Simulation summary

We ran hybrid DFT (HSE06) on a Si monovacancy near the interface between HfSiO$_4$ and Si(001) (site coordinated to 4 Si in the Si layer, 4.6 Å below its upper (001) interface with HfSiO$_4$ (interface 1)) (remark: one site in one model) and found that its net spin magnetic moment in charge state -1 is 1 Bohr magnetons, its shortest Si–Si internuclear distance across the vacancy with defect charge q = -1 is 2.63 angstrom and its peak single-atom spin from Hirshfeld population analysis, on Si, in the -1 charge state is 0.40 Bohr magnetons.
When interstitial H near the SiO$_2$ interfaces with the +c and −c polar faces of 4H-SiC (interface model 3) (C-face (000-1) 4H-SiC/a-SiO$_2$ interface 2, 2.0 Å on the SiO$_2$ side, bonded to 1 C in the +1 state and to 1 C in the -1 state) is calculated with hybrid DFT (HSE06) (remark: one site in one model; its rebonding leaves an atom further out short of a bond; the H stays a proton, with its electrons on the stack's own atoms), the net spin magnetic moment in charge state 0 is 1 Bohr magnetons, the closest-neighbor bond length of the H atom, to O, charge state 0 is 0.961 angstrom, the IAO atomic charge of H for the defect in charge state 0 is 0.41 e and the peak single-atom spin from Hirshfeld population analysis, on C, in the 0 charge state is 0.60 Bohr magnetons.